Calculated properties

crystal; space group; system; theory; result
AuIrS2; R-3m; uniaxially strained by +2% along [0001]; PBEsol; "energy relative to the unstrained cell 5.643 meV/atom; uniaxial stress, positive in tension 4.810 GPa"
ZrS2Br2; C2/m; +2% equibiaxial strain in (001); LDA; "energy relative to the unstrained cell 5.358 meV/atom; mean in-plane stress, positive in tension 1.712 GPa"
chalcopyrite zinc silicon nitride; -; +1% equibiaxial strain in (001), other strain components zero; PBEsol; "energy relative to the unstrained cell 2.450 meV/atom; mean in-plane stress, positive in tension 4.447 GPa"
RbNaTeCl6; P312; uniaxially strained by -1.2% along [1-100]; r²SCAN; "energy relative to the unstrained cell 0.134 meV/atom; uniaxial stress, positive in tension -0.106 GPa"
wurtzite gallium(III) phosphide; P6_3mc; -2.25% equibiaxial strain in (11-20), other strain components zero; PET-MAD-S 1.6 (machine-learned potential); "energy relative to the unstrained cell 13.29 meV/atom; mean in-plane stress, positive in tension -4.936 GPa"
In3AlPAs3; R3m; uniaxially strained by +3% along [1-100]; r2SCAN+D4; "energy relative to the unstrained cell 6.501 meV/atom; uniaxial stress, positive in tension 2.686 GPa"
MgZnSe2; P-4m2; +1.5% biaxial strain in the (001) plane; LDA; "energy relative to the unstrained cell 1.914 meV/atom; mean in-plane stress, positive in tension 0.898 GPa"
c-boron phosphide; -; uniaxially strained by -2.4% along [001]; optB88-vdW; "energy relative to the unstrained cell 6.699 meV/atom; uniaxial stress, positive in tension -7.341 GPa"